Formula & System & Method & Remark & Energy relative to bulk rutile (P42/mnm) and isolated NH$_{3}$ at 0 K [meV per cation] & Energy of the bulk counterpart above bulk rutile (P42/mnm) [meV per cation] \\
\hline
a free-standing (100) film of 6 cation layers cut from brookite (Pbca) TiO2 & indexed on a 9.2 × 5.4 × 5.1 Å cell, with 1 NH3 taken up on each face per 28 Å² cell & HSE06 on r2SCAN+rVV10 geometries & not checked against measurements; these methods wrongly put other TiO2 phases below rutile & 40.6 & -41.7 \\